Simulation summary

formula, symmetry, case, functional, E_vac − E_F [eV]
Ni3Ti, I4/mmm, "(100) face, thickness t = 5.3 Å", GGA-PBEsol, 4.44